Relaxed structures from a DFT study of an As vacancy near the interface of Al2O3 on As-terminated In0.5Ga0.5As(001)

They can include metastable forms and reference structures, such as a clean host or a free molecule. Learned potentials proposed many of the starting structures, and made any amorphous part.

A periodic cell (Al58As55Ga24H4In24O81, charge -3), relaxed in r2SCAN:
246
Lattice="11.849 0 0 0 11.7451 0 -0.5169 -0.4714 31.2563" pbc="T T T"
As 3.923 4.674 0.026
As 1.013 0.616 0.266
As 8.19 7.614 0.299
As 8.777 1.659 0.414
As 10.637 4.696 0.407
H 5.216 5.372 0.39
As 0.622 6.391 0.489
As 3.584 9.359 0.611
As 9.733 9.513 0.686
In 6.334 2.537 1.178
In 5.888 8.637 1.546
In 11.681 2.552 1.559
Ga 2.828 11.482 1.635
Ga 2.623 5.622 1.817
Ga 9.056 5.784 1.916
In 11.815 8.495 1.914
Ga 8.852 11.535 1.893
As 4.382 1.323 2.884
As 7.448 4.185 3.032
As 4.24 7.081 3.128
As 1.449 3.982 3.228
As 1.526 10.057 3.302
As 7.363 10.053 3.253
As 10.263 1.215 3.387
As 10.221 7.172 3.533
Ga 3 2.655 4.553
Ga 8.771 2.731 4.624
In 5.805 5.571 4.581
In 5.729 11.596 4.593
Ga 2.916 8.542 4.658
In -0.034 5.509 4.763
Ga 8.725 8.623 4.795
In -0.054 11.464 4.839
As 7.385 1.253 6.108
As 4.252 4.125 6.134
As 4.224 10.071 6.139
As 1.61 1.245 6.161
As 10.093 4.152 6.194
As 1.531 7.091 6.153
As 7.327 7.098 6.155
As 10.109 10.05 6.261
In -0.105 2.666 7.587
In 5.816 2.677 7.637
Ga 2.874 5.616 7.577
Ga 8.727 5.664 7.609
In -0.102 8.535 7.637
In 5.793 8.618 7.649
Ga 2.887 11.507 7.648
Ga 8.736 11.563 7.627
As 1.479 4.174 9.05
As 10.108 1.251 9.107
As 7.372 4.203 9.108
As 4.188 7.097 9.078
As 10.083 7.114 9.103
As 1.48 10.049 9.1
As 7.356 10.148 9.138
As 4.231 1.225 9.15
Ga 2.825 2.713 10.536
In -0.144 5.618 10.513
Ga 2.827 8.549 10.548
Ga 8.744 8.658 10.529
Ga 8.71 2.717 10.559
In 5.708 5.602 10.585
In -0.135 11.517 10.562
In 5.843 -0.113 10.739
As 1.439 1.295 12.003
As 10.181 4.065 12.035
As 1.375 7.118 12.003
As 7.307 7.165 11.978
As 4.242 9.976 12.008
As 10.082 10.101 12.038
As 4.125 4.135 12.083
As 7.343 1.509 12.235
Ga 8.987 5.851 13.105
Ga 2.858 11.517 13.327
Ga 8.813 -0.05 13.496
Ga 2.668 5.59 13.456
In -0.175 8.609 13.512
In -0.115 2.622 13.686
In 5.779 8.572 13.65
In 5.785 3.126 13.937
As 4.208 1.163 14.814
As 1.462 10.177 14.82
As 4.022 6.996 14.916
As 10 7.035 14.907
As 7.455 10.212 14.891
As 10.084 1.261 15.165
As 1.427 4.146 15.18
Ga 8.575 3.359 16.18
In 5.612 5.271 16.195
Ga 8.742 8.671 16.323
Ga 2.874 8.757 16.253
In 5.714 11.488 16.441
Ga 2.794 2.331 16.456
In 11.542 5.656 16.549
In -0.13 11.431 16.583
As 6.601 7.733 17.424
As 0.768 7.893 17.477
H 8.534 0.532 17.618
As 7.351 1.477 17.665
As 2.062 0.448 17.842
As 4.519 3.378 17.841
As 4.715 9.436 17.793
As 10.635 9.362 17.893
As 9.967 4.564 18.369
H 1.097 7.618 18.931
Al 2.974 4.009 19.444
O 9.618 -0.2 19.713
O 1.389 4.725 19.767
Al -0.197 3.825 19.904
O 6.894 5.934 19.87
Al 6.902 7.876 19.859
O -0.031 2.026 19.965
Al 8.661 5.782 20.026
Al 1.525 1.1 20.094
Al 7.446 1.787 20.093
O 6.921 9.665 20.113
O 4.523 0.411 20.294
O 8.739 7.569 20.424
Al 10.369 1.115 20.484
O 9.089 2.378 20.54
O 3.804 5.228 20.546
Al 8.324 10.717 20.461
Al 5.635 10.89 20.618
Al 4.494 2.054 20.655
O 2.694 2.544 20.655
O 6.121 2.846 20.69
O 7.131 0.218 20.915
Al 5.466 5.799 20.877
Al 2.111 5.908 21.036
O 5.43 7.572 21.058
O 1.088 -0.049 21.32
O 2.606 7.593 21.392
O 11.139 3.869 21.649
O 0.361 6.443 21.584
O 8.737 5.019 21.662
Al 9.794 8.327 21.683
O -0.351 8.953 21.84
O 9.083 9.962 21.878
Al 9.283 3.359 22.041
Al 4.13 8.376 21.988
O 4.725 10.097 22
O 10.453 0.813 22.273
O 4.4 2.727 22.439
Al 6.151 3.371 22.446
O 6.204 5.179 22.411
Al 1.044 7.917 22.366
Al 0.587 10.464 22.39
O 1.974 4.832 22.495
Al 0.165 5.051 22.629
O 7.761 2.615 22.698
Al 2.701 3.249 22.684
Al 7.879 5.957 22.953
O 9.251 7.239 23.007
O 1.881 9.462 23.029
Al 9.667 10.967 23.216
Al 11.386 1.939 23.298
O 1.22 2.504 23.272
Al 4.755 11.048 23.569
O 10.048 3.046 23.703
O 4.072 7.771 23.694
O 5.842 0.808 23.769
O 11.338 10.786 23.824
O 8.428 0.14 24.06
O 3.49 0.588 24.1
Al 7.393 1.583 24.091
O 1.203 7.342 24.052
O 7.042 7.157 24.186
O 6.07 3.193 24.31
O 11.376 5.244 24.294
O 8.254 4.921 24.433
O 6.093 10.087 24.366
Al 4.596 2.008 24.464
Al 2.541 8.62 24.544
O 8.989 9.536 24.519
O 3.205 3.364 24.59
Al 8.739 7.817 24.62
Al 5.359 7.223 24.765
O 3.718 10.032 24.823
Al 9.912 4.342 24.91
O -0.039 1.461 24.96
Al 7.66 10.546 24.982
Al 1.488 2.469 25.161
Al 6.641 4.615 25.168
O 5.102 5.52 25.287
Al 0.783 6.119 25.284
Al -0.182 -0.203 25.389
Al 2.968 -0.228 25.649
Al 3.554 4.68 25.799
O 7.762 1.684 25.924
O 2.449 5.986 25.887
O 1.305 10.82 25.924
O 9.464 7.075 25.977
Al 5.266 9.906 25.98
O 2.406 1.383 26.241
O 0.918 3.791 26.159
O 4.887 2.078 26.301
O 5.286 8.146 26.277
O 2.18 8.52 26.298
O 10.275 0.135 26.47
O 9.794 3.5 26.453
Al 9.423 1.722 26.64
O 7.04 10.304 26.606
O 6.787 4.096 26.813
O 0.238 6.801 26.815
O 4.368 11.192 26.842
Al 6.468 2.345 26.98
Al 10.55 7.615 27.213
O 11.089 9.321 27.239
Al 1.086 9.639 27.335
O 3.343 3.941 27.444
Al 2.076 7.058 27.443
Al 3.388 2.124 27.526
Al 1.07 3.764 27.912
Al 5.169 7.684 28.013
Al 10.557 10.888 27.972
O 3.77 6.632 28.177
Al 9.638 3.765 28.333
Al 7.611 10.097 28.282
O 9.274 2.009 28.386
Al 6.699 4.911 28.378
O 6.546 6.649 28.401
O 8.313 8.544 28.443
O 0.396 11.202 28.355
Al 4.68 -0.432 28.619
O 1.731 2.191 28.568
O 11.31 4.177 28.639
O 1.579 5.452 28.607
O 1.715 8.52 28.643
O 6.779 2.143 28.697
O 4.667 9.232 28.72
O 8.979 11.181 28.666
O 4.335 1.412 28.85
O 8.418 4.987 28.769
O 10.31 6.831 28.808
Al 3.525 5.044 28.983
O 6.466 11.268 29.018
O 5.28 4.247 29.138
Al 8.397 6.919 29.104
O 2.912 11.08 29.138
Al 1.492 0.514 29.348
Al 7.947 0.859 29.324
Al -0.136 5.794 29.346
Al 3.033 9.322 29.559
Al 5.34 2.543 29.832
H 9.562 9.371 30.515

A periodic cell (Al58As55Ga24H4In24O81, charge -2, net moment 1 μB), relaxed in r2SCAN:
246
Lattice="11.849 0 0 0 11.7451 0 -0.5169 -0.4714 31.2563" pbc="T T T"
As 4.032 4.757 0.138
As 0.966 0.689 0.243
As 8.151 7.669 0.275
As 8.393 1.831 0.383
As 10.624 4.73 0.407
H 5.233 5.652 0.389
As 0.623 6.427 0.493
As 3.521 9.348 0.622
As 9.675 9.588 0.658
In 5.916 2.742 1.315
In 11.781 2.668 1.598
In 5.837 8.681 1.556
Ga 2.72 11.461 1.623
Ga 8.712 11.619 1.812
Ga 2.615 5.71 1.876
Ga 9.006 5.836 1.883
In 11.74 8.531 1.908
As 4.226 1.314 2.933
As 7.366 4.27 3.022
As 10.189 1.284 3.249
As 4.213 7.151 3.175
As 7.316 10.111 3.229
As 1.445 4.073 3.277
As 1.447 10.082 3.305
As 10.153 7.208 3.521
Ga 2.92 2.688 4.621
Ga 8.708 2.771 4.565
In 5.761 5.63 4.628
In 5.692 11.633 4.603
Ga 2.857 8.598 4.679
In 11.749 5.577 4.783
Ga 8.678 8.679 4.786
In 11.694 11.537 4.77
As 7.347 1.308 6.085
As 4.207 4.163 6.149
As 4.171 10.123 6.139
As 1.512 1.272 6.153
As 10.027 4.178 6.159
As 1.483 7.14 6.161
As 7.288 7.163 6.162
As 10.063 10.11 6.235
In 5.781 2.716 7.644
In 11.675 2.714 7.591
Ga 2.824 5.657 7.587
Ga 8.682 5.7 7.6
In 11.7 8.597 7.633
Ga 2.823 11.549 7.645
Ga 8.69 11.61 7.616
In 5.741 8.669 7.66
As 1.425 4.212 9.04
As 4.183 1.258 9.133
As 10.061 1.283 9.102
As 7.338 4.241 9.103
As 4.146 7.132 9.074
As 10.046 7.153 9.083
As 1.437 10.089 9.101
As 7.315 10.197 9.126
Ga 2.78 2.748 10.525
In 11.665 5.663 10.513
Ga 2.786 8.583 10.55
Ga 8.705 8.7 10.516
Ga 8.672 2.75 10.558
In 5.671 5.637 10.584
In 11.673 11.556 10.568
In 5.796 -0.077 10.736
As 1.406 1.328 11.999
As 10.147 4.097 12.025
As 1.344 7.149 12.002
As 7.275 7.207 11.958
As 4.207 10.004 12.001
As 10.047 10.129 12.035
As 4.09 4.159 12.065
As 7.306 1.536 12.224
Ga 8.96 5.897 13.081
Ga 2.824 11.542 13.324
Ga 2.647 5.616 13.45
Ga 8.776 -0.02 13.496
In -0.21 8.633 13.517
In 5.748 8.599 13.647
In -0.143 2.659 13.686
In 5.757 3.152 13.924
As 4.19 1.179 14.801
As 1.437 10.196 14.818
As 4.011 7.007 14.914
As 9.971 7.045 14.906
As 7.429 10.23 14.886
As 10.051 1.3 15.161
As 1.416 4.169 15.171
Ga 8.524 3.369 16.243
In 5.624 5.277 16.186
Ga 8.717 8.689 16.318
Ga 2.856 8.768 16.251
Ga 2.787 2.35 16.448
In 5.681 11.495 16.439
In 11.53 5.668 16.543
In -0.154 11.46 16.578
As 6.589 7.737 17.422
As 0.747 7.909 17.468
H 8.52 0.495 17.609
As 7.344 1.447 17.677
As 2.057 0.459 17.824
As 4.533 3.375 17.822
As 4.703 9.438 17.798
As 10.614 9.381 17.88
As 9.994 4.54 18.371
H 1.072 7.633 18.923
Al 3.002 3.99 19.445
O 9.631 -0.213 19.715
O 1.416 4.704 19.776
Al -0.169 3.805 19.911
O 6.916 5.912 19.864
Al 6.922 7.853 19.856
O -0.006 2.007 19.975
Al 8.683 5.758 20.02
Al 1.549 1.078 20.092
Al 7.467 1.761 20.1
O 6.941 9.642 20.111
O 4.536 0.384 20.295
O 8.761 7.544 20.42
Al 10.39 1.097 20.483
O 9.111 2.359 20.539
Al 8.342 10.694 20.46
O 3.832 5.198 20.557
Al 5.652 10.864 20.611
Al 4.516 2.022 20.666
O 2.723 2.524 20.667
O 6.136 2.822 20.692
O 7.147 0.192 20.921
Al 5.492 5.774 20.877
Al 2.138 5.879 21.048
O 5.456 7.546 21.062
O 1.121 -0.076 21.315
O 2.63 7.563 21.403
O 0.387 6.414 21.602
O 11.167 3.843 21.66
O 8.762 4.995 21.656
Al 9.822 8.3 21.676
O -0.321 8.926 21.842
O 9.111 9.934 21.872
Al 9.311 3.338 22.04
Al 4.155 8.349 21.99
O 4.747 10.07 21.999
O 10.48 0.79 22.273
Al 6.177 3.348 22.446
O 6.233 5.155 22.415
Al 1.069 7.888 22.378
Al 0.624 10.436 22.383
O 4.426 2.688 22.456
O 2.002 4.8 22.507
Al 0.195 5.021 22.642
O 7.787 2.591 22.691
Al 2.722 3.212 22.678
Al 7.911 5.934 22.944
O 9.281 7.21 23.003
O 1.91 9.433 23.036
Al 9.707 10.944 23.199
Al 11.41 1.915 23.304
O 1.249 2.465 23.285
Al 4.785 11.016 23.566
O 10.071 3.02 23.709
O 4.1 7.748 23.7
O 5.876 0.774 23.77
O 11.374 10.763 23.817
O 8.46 0.097 24.045
O 3.519 0.554 24.104
Al 7.435 1.544 24.07
O 1.23 7.318 24.072
O 7.077 7.123 24.203
O 6.098 3.168 24.313
O 11.418 5.208 24.314
Al 4.625 1.977 24.445
O 8.286 4.898 24.425
O 6.123 10.045 24.361
Al 2.573 8.594 24.548
O 9.031 9.496 24.524
O 3.23 3.328 24.6
Al 8.783 7.778 24.622
Al 5.39 7.207 24.77
O 3.751 10.002 24.83
Al 9.939 4.323 24.911
O -0.023 1.437 24.976
Al 7.696 10.503 24.963
Al 6.665 4.61 25.144
Al 1.522 2.433 25.173
O 5.122 5.503 25.279
Al 0.813 6.098 25.304
Al -0.15 -0.236 25.384
Al 2.999 -0.261 25.652
Al 3.588 4.647 25.795
O 7.829 1.671 25.892
O 2.477 5.946 25.914
O 1.334 10.783 25.924
O 9.525 7.027 25.969
Al 5.3 9.88 25.976
O 0.964 3.741 26.193
O 2.438 1.343 26.259
O 4.924 2.018 26.288
O 5.313 8.122 26.293
O 2.218 8.482 26.306
O 10.311 0.094 26.478
O 9.832 3.482 26.459
Al 9.483 1.697 26.622
O 7.081 10.286 26.596
O 6.802 4.085 26.793
Al 6.515 2.327 26.906
O 0.28 6.753 26.862
O 4.394 11.148 26.857
Al 10.581 7.581 27.225
O 11.127 9.284 27.252
Al 1.121 9.599 27.332
O 3.438 3.901 27.445
Al 3.45 2.081 27.523
Al 2.123 7.024 27.455
Al 1.091 3.711 27.939
Al 5.196 7.656 28.027
Al 10.602 10.855 27.979
O 3.809 6.586 28.214
Al 9.669 3.737 28.325
Al 7.657 10.065 28.265
O 9.331 1.97 28.381
Al 6.73 4.881 28.366
O 6.574 6.617 28.407
O 8.358 8.509 28.409
O 0.442 11.164 28.364
O 6.843 2.103 28.612
O 1.798 2.165 28.591
O 1.751 8.484 28.648
Al 4.721 11.263 28.626
O 11.338 4.142 28.659
O 1.64 5.372 28.651
O 9.026 11.146 28.695
O 8.444 4.951 28.768
O 10.332 6.795 28.818
O 4.693 9.198 28.753
O 4.397 1.376 28.868
Al 3.574 4.971 28.974
O 6.512 11.228 29.007
Al 8.422 6.892 29.095
O 5.345 4.188 29.183
O 2.951 11.061 29.165
Al 1.529 0.488 29.347
Al 7.993 0.833 29.282
Al -0.102 5.766 29.341
Al 3.052 9.299 29.571
Al 5.485 2.461 29.783
H 9.543 9.388 30.486

A periodic cell (Al58As55Ga24H4In24O81, charge -2, net moment 1 μB), relaxed in r2SCAN:
246
Lattice="11.849 0 0 0 11.7451 0 -0.5169 -0.4714 31.2563" pbc="T T T"
As 0.935 0.741 0.214
As 7.938 2.075 0.232
As 4.129 4.698 0.19
As 8.11 7.734 0.247
As 10.636 4.81 0.388
H 5.236 5.72 0.398
As 0.657 6.486 0.492
As 3.463 9.345 0.627
As 9.597 9.693 0.639
In 11.793 2.742 1.576
In 5.778 8.706 1.572
Ga 2.64 11.457 1.608
In 5.713 2.931 1.692
Ga 8.518 -0.005 1.751
Ga 8.991 5.92 1.845
Ga 2.614 5.696 1.901
In 11.678 8.59 1.899
As 4.098 1.289 3.013
As 10.077 1.37 3.118
As 7.378 4.411 3.116
As 4.175 7.169 3.187
As 7.248 10.161 3.212
As 1.411 4.101 3.303
As 1.383 10.121 3.306
As 10.116 7.256 3.512
Ga 8.679 2.817 4.591
Ga 2.84 2.705 4.692
In 5.708 5.707 4.718
Ga 2.798 8.624 4.685
In 11.579 11.603 4.694
In 5.648 11.652 4.656
In 11.703 5.621 4.794
Ga 8.639 8.723 4.784
As 1.416 1.278 6.143
As 7.315 1.351 6.084
As 4.117 10.135 6.146
As 4.166 4.178 6.175
As 10.012 4.203 6.175
As 1.439 7.169 6.166
As 7.27 7.219 6.193
As 10.028 10.15 6.209
Ga 8.658 -0.114 7.614
In 11.667 2.755 7.637
Ga 2.775 5.681 7.612
Ga 8.653 5.718 7.638
In 11.655 8.63 7.647
In 5.762 2.751 7.682
In 5.704 8.709 7.691
Ga 2.756 11.563 7.651
As 4.142 1.27 9.117
As 10.067 1.27 9.076
As 1.407 4.25 9.082
As 7.322 4.259 9.132
As 4.087 7.176 9.064
As 10.03 7.174 9.098
As 1.399 10.102 9.118
As 7.309 10.209 9.118
Ga 8.729 2.737 10.546
Ga 2.78 2.773 10.558
In 5.642 5.728 10.576
In 11.616 5.678 10.582
Ga 2.744 8.604 10.597
Ga 8.661 8.689 10.563
In 11.66 11.571 10.611
In 5.753 -0.103 10.707
As 1.404 1.348 12.023
As 10.091 4.131 12.026
As 7.29 7.183 11.966
As 4.178 10.024 12.032
As 7.328 1.471 12.12
As 4.12 4.198 12.067
As 1.344 7.138 12.056
As 10.04 10.127 12.059
Ga 8.341 5.351 13.34
Ga 2.868 -0.122 13.385
Ga 8.756 -0.01 13.503
Ga 2.685 5.611 13.51
In -0.191 2.716 13.644
In 11.539 8.544 13.56
In 5.748 8.558 13.605
In 6.154 3.403 13.686
As 4.333 1.385 14.721
As 9.761 6.89 14.797
As 1.429 10.183 14.787
As 7.42 10.209 14.866
As 4.109 6.936 14.988
As 10.001 1.389 15.167
As 1.402 4.169 15.177
Ga 2.872 8.757 16.237
In 5.645 -0.229 16.339
Ga 8.744 8.64 16.255
Ga 2.83 2.365 16.416
In 11.451 5.713 16.431
Ga 8.342 3.367 16.495
In 5.862 5.331 16.464
In -0.163 11.483 16.54
As 0.718 7.908 17.421
As 6.59 7.846 17.465
H 8.535 0.484 17.617
As 7.315 1.37 17.74
As 2.063 0.475 17.784
As 10.603 9.386 17.826
As 4.683 9.525 17.804
As 4.54 3.32 17.913
As 9.997 4.565 18.345
H 1.003 7.566 18.872
Al 2.977 3.994 19.454
O 9.634 -0.232 19.739
O 1.398 4.713 19.779
Al -0.176 3.79 19.893
O 6.906 5.916 19.86
Al 6.92 7.863 19.873
O 0.002 1.995 19.963
Al 8.671 5.754 20
Al 1.567 1.071 20.069
Al 7.492 1.745 20.141
O 6.938 9.643 20.15
O 4.544 0.407 20.308
O 8.763 7.533 20.43
Al 10.413 1.076 20.483
Al 4.536 2.075 20.54
O 9.143 2.344 20.541
Al 8.341 10.684 20.485
O 3.821 5.203 20.566
Al 5.644 10.873 20.606
O 2.696 2.526 20.698
O 6.177 2.838 20.685
Al 5.487 5.772 20.88
O 7.155 0.185 20.964
Al 2.134 5.877 21.057
O 5.456 7.541 21.079
O 1.127 -0.091 21.287
O 2.628 7.558 21.416
O 11.174 3.839 21.648
O 8.772 4.985 21.632
O 0.388 6.409 21.629
Al 9.838 8.283 21.675
O -0.307 8.919 21.849
O 9.125 9.911 21.883
Al 9.334 3.338 22.028
Al 4.152 8.351 21.991
O 4.74 10.07 21.996
O 10.502 0.772 22.278
O 4.445 2.693 22.436
Al 6.185 3.339 22.433
O 6.25 5.153 22.419
Al 1.075 7.88 22.398
Al 0.649 10.427 22.368
O 2.007 4.777 22.505
Al 2.722 3.173 22.612
Al 0.209 4.998 22.646
O 7.806 2.584 22.674
Al 7.933 5.924 22.92
O 9.297 7.191 23.003
O 1.926 9.428 23.044
Al 9.748 10.935 23.178
Al 11.427 1.898 23.313
O 1.262 2.44 23.287
Al 4.8 11.011 23.554
O 10.093 3.013 23.703
O 4.109 7.751 23.706
O 5.896 0.764 23.757
O 11.405 10.754 23.815
O 8.477 0.048 24.018
Al 7.474 1.505 24.019
O 3.533 0.541 24.096
O 1.242 7.32 24.099
O 7.095 7.086 24.232
O 6.113 3.17 24.309
O -0.397 5.189 24.328
Al 4.634 1.977 24.397
O 8.317 4.887 24.396
O 6.138 10.024 24.351
O 3.239 3.306 24.596
Al 8.815 7.735 24.634
Al 2.591 8.593 24.554
O 9.063 9.451 24.551
Al 5.398 7.209 24.77
O 3.774 9.997 24.836
Al 9.957 4.32 24.904
Al 7.721 10.459 24.941
O -0.013 1.432 24.994
Al 6.675 4.649 25.086
Al 1.558 2.419 25.17
O 5.116 5.505 25.256
Al 0.834 6.09 25.321
Al -0.121 -0.252 25.38
Al 3.025 -0.27 25.651
O 7.906 1.686 25.812
Al 3.607 4.623 25.779
O 2.495 5.921 25.938
O 1.36 10.759 25.924
O 9.579 6.973 25.968
Al 5.322 9.873 25.97
O 4.943 1.981 26.247
O 1.005 3.711 26.217
O 2.459 1.321 26.272
O 5.328 8.115 26.305
O 2.255 8.46 26.317
O 10.338 0.067 26.479
O 9.869 3.481 26.456
Al 9.537 1.691 26.593
O 7.108 10.279 26.582
O 6.816 4.113 26.739
Al 6.554 2.349 26.75
O 0.315 6.722 26.905
O 4.414 11.127 26.87
Al 10.604 7.56 27.239
O 11.158 9.26 27.263
Al 1.152 9.573 27.33
O 3.521 3.872 27.436
Al 3.514 2.05 27.514
Al 2.164 7 27.467
Al 1.12 3.673 27.956
Al 5.217 7.638 28.036
Al 10.638 10.84 27.979
O 3.848 6.545 28.248
Al 7.697 10.036 28.241
Al 9.703 3.723 28.306
Al 6.764 4.863 28.331
O 9.388 1.946 28.37
O 6.904 2.044 28.419
O 6.6 6.599 28.406
O 8.409 8.482 28.367
O 0.479 11.142 28.367
O 1.86 2.147 28.606
Al 4.757 11.235 28.633
O 11.369 4.119 28.669
O 8.472 4.929 28.75
O 1.698 5.308 28.69
O 1.784 8.462 28.654
O 9.057 11.13 28.705
O 10.355 6.772 28.832
O 4.714 9.174 28.778
O 4.46 1.355 28.888
Al 3.63 4.903 28.962
O 6.553 11.189 28.999
Al 8.448 6.874 29.087
Al 8.006 0.824 29.196
O 5.433 4.119 29.208
O 2.987 11.053 29.184
Al 1.563 0.476 29.341
Al -0.068 5.745 29.338
Al 3.07 9.289 29.582
Al 5.674 2.372 29.695
H 9.516 9.427 30.469

A periodic cell (Al58As55Ga24H4In24O81, charge -2, net moment 1 μB), relaxed in r2SCAN:
246
Lattice="11.849 0 0 0 11.7451 0 -0.5169 -0.4714 31.2563" pbc="T T T"
As 0.92 0.728 0.208
As 7.946 2.075 0.219
As 4.137 4.703 0.198
As 8.114 7.745 0.239
As 10.643 4.818 0.394
H 5.243 5.727 0.4
As 0.666 6.492 0.501
As 3.454 9.34 0.63
As 9.603 9.701 0.63
In 11.797 2.741 1.568
In 5.777 8.714 1.567
Ga 2.636 11.458 1.602
Ga 8.521 0.003 1.742
In 5.721 2.931 1.684
Ga 8.994 5.927 1.843
Ga 2.622 5.7 1.906
In 11.682 8.599 1.896
As 4.101 1.292 3.005
As 10.08 1.375 3.115
As 7.382 4.414 3.112
As 4.181 7.176 3.189
As 7.252 10.167 3.205
As 1.415 4.1 3.299
As 1.386 10.127 3.308
As 10.119 7.264 3.509
Ga 8.684 2.823 4.588
In 5.652 11.658 4.648
Ga 2.846 2.708 4.688
In 5.714 5.71 4.715
Ga 2.802 8.63 4.685
In 11.582 11.61 4.692
In 11.707 5.626 4.786
Ga 8.641 8.73 4.78
As 1.421 1.284 6.141
As 7.319 1.355 6.08
As 4.123 10.142 6.143
As 4.17 4.183 6.172
As 10.017 4.21 6.171
As 1.442 7.173 6.162
As 7.275 7.224 6.191
As 10.032 10.156 6.207
Ga 8.664 -0.107 7.611
In 11.673 2.763 7.633
Ga 2.781 5.687 7.607
Ga 8.66 5.724 7.635
In 11.66 8.636 7.642
Ga 2.763 11.57 7.649
In 5.769 2.757 7.678
In 5.71 8.716 7.687
As 4.148 1.277 9.116
As 10.073 1.277 9.073
As 1.414 4.257 9.081
As 7.329 4.265 9.13
As 4.093 7.182 9.061
As 10.036 7.181 9.096
As 1.404 10.109 9.114
As 7.316 10.214 9.115
Ga 8.737 2.744 10.543
Ga 2.789 2.782 10.557
In 5.649 5.736 10.572
In 11.624 5.686 10.58
Ga 2.751 8.611 10.593
Ga 8.669 8.695 10.561
In 11.668 11.58 10.607
In 5.761 -0.097 10.701
As 1.412 1.357 12.021
As 10.098 4.139 12.024
As 7.296 7.191 11.966
As 4.186 10.032 12.027
As 7.338 1.475 12.116
As 4.13 4.207 12.067
As 1.354 7.145 12.054
As 10.05 10.133 12.055
Ga 8.352 5.362 13.338
Ga 2.879 -0.112 13.379
Ga 8.767 -0.005 13.5
Ga 2.696 5.621 13.511
In -0.181 2.727 13.642
In 5.752 8.567 13.602
In 11.55 8.553 13.557
In 6.165 3.406 13.681
As 4.343 1.394 14.718
As 9.772 6.898 14.796
As 1.443 10.191 14.783
As 7.427 10.215 14.861
As 4.114 6.953 14.991
As 10.011 1.397 15.161
As 1.41 4.181 15.177
Ga 8.75 8.648 16.249
Ga 2.882 8.775 16.245
In 5.658 -0.219 16.335
Ga 2.841 2.376 16.414
In 11.467 5.734 16.433
In -0.148 -0.25 16.526
Ga 8.353 3.398 16.485
In 5.864 5.352 16.465
As 0.725 7.931 17.428
As 6.602 7.858 17.477
H 8.551 0.501 17.616
As 7.328 1.386 17.728
As 2.08 0.478 17.778
As 10.605 9.406 17.814
As 4.699 9.542 17.813
As 4.555 3.331 17.906
As 10.017 4.605 18.358
H 1 7.586 18.88
Al 2.997 4.002 19.454
O 9.659 -0.214 19.775
O 1.423 4.734 19.78
O 0.017 2.037 19.911
Al -0.154 3.832 19.898
O 6.937 5.925 19.87
Al 6.937 7.867 19.888
Al 8.703 5.778 20.023
Al 1.567 1.088 20.055
Al 7.489 1.765 20.126
O 6.95 9.648 20.159
O 4.547 0.411 20.313
Al 10.415 1.156 20.42
O 9.13 2.397 20.515
O 8.77 7.559 20.476
Al 8.348 10.691 20.477
Al 4.538 2.076 20.559
O 3.843 5.209 20.564
Al 5.649 10.877 20.601
O 2.704 2.535 20.697
O 6.179 2.845 20.692
O 7.166 0.198 20.947
Al 5.51 5.765 20.878
Al 2.159 5.886 21.06
O 5.475 7.536 21.09
O 1.078 -0.071 21.263
O 2.639 7.571 21.412
O 8.797 4.989 21.644
O 0.406 6.404 21.631
O 11.215 3.814 21.674
Al 9.814 8.312 21.751
O -0.314 8.912 21.851
O 9.126 9.963 21.922
Al 4.168 8.349 21.993
O 4.751 10.07 21.993
Al 9.339 3.338 22.052
O 10.488 0.931 22.241
Al 0.649 10.427 22.343
O 4.456 2.687 22.44
Al 6.2 3.322 22.448
O 6.26 5.137 22.414
Al 1.079 7.885 22.388
O 2.04 4.795 22.513
Al 2.748 3.192 22.631
O 7.821 2.551 22.683
Al 0.24 5.003 22.66
Al 7.924 5.906 22.924
O 9.253 7.195 23.047
O 1.924 9.445 23.03
Al 9.788 11.17 23.017
Al 11.44 2.017 23.308
O 1.288 2.466 23.293
Al 4.819 11.005 23.557
O 10.095 3.087 23.74
O 4.104 7.749 23.706
O 11.364 10.808 23.74
O 5.909 0.759 23.759
O 8.499 -0.004 24.028
Al 7.492 1.472 24.033
O 3.545 0.538 24.097
O 1.248 7.346 24.094
O 6.114 3.175 24.315
O -0.359 5.204 24.334
O 7.06 7.002 24.299
O 6.152 10.009 24.348
Al 4.646 1.971 24.407
O 8.306 4.872 24.387
Al 2.59 8.61 24.545
O 3.247 3.295 24.605
Al 8.787 7.615 24.73
Al 5.362 7.192 24.798
O 9.038 9.293 24.811
O 3.781 9.997 24.826
O -0.016 1.444 24.963
Al 9.957 4.415 24.959
Al 7.754 10.386 24.957
Al 6.662 4.674 25.083
Al 1.566 2.408 25.179
Al -0.141 -0.244 25.33
O 5.081 5.491 25.275
Al 0.843 6.127 25.32
Al 3.017 -0.282 25.643
O 7.923 1.686 25.805
Al 3.587 4.607 25.797
O 2.49 5.918 25.943
O 1.334 10.744 25.875
O 9.631 6.742 25.974
Al 5.327 9.879 25.971
O 1.017 3.683 26.237
O 2.458 1.302 26.276
O 4.949 1.969 26.252
O 5.314 8.118 26.318
O 2.26 8.46 26.31
O 10.35 0.076 26.463
O 9.872 3.496 26.474
Al 9.554 1.704 26.588
O 7.069 10.311 26.592
Al 6.565 2.354 26.734
O 6.816 4.121 26.735
O 0.329 6.726 26.915
O 4.39 11.111 26.877
Al 10.593 7.517 27.235
O 11.145 9.227 27.244
Al 1.137 9.56 27.309
O 3.519 3.853 27.45
Al 3.517 2.029 27.519
Al 2.167 7.001 27.471
Al 10.634 10.817 27.942
Al 1.12 3.651 27.973
Al 5.209 7.634 28.046
Al 7.697 10.018 28.223
Al 9.703 3.718 28.317
Al 6.76 4.859 28.332
O 3.842 6.536 28.254
O 8.424 8.453 28.305
O 0.479 11.114 28.345
O 9.393 1.938 28.369
O 6.909 2.027 28.401
O 6.593 6.595 28.415
O 1.86 2.123 28.613
O 1.781 8.459 28.645
Al 4.759 11.217 28.638
O 11.371 4.103 28.688
O 1.699 5.287 28.705
O 9.059 11.11 28.68
O 8.465 4.923 28.762
O 10.358 6.754 28.842
O 4.707 9.166 28.793
O 4.468 1.338 28.891
Al 3.624 4.892 28.969
O 6.559 11.165 29.013
Al 8.45 6.864 29.086
Al 8.011 0.805 29.179
O 5.436 4.104 29.209
O 2.984 11.046 29.196
Al 1.552 0.452 29.334
Al -0.063 5.729 29.352
Al 3.058 9.284 29.583
Al 5.687 2.358 29.681
H 9.523 9.435 30.46
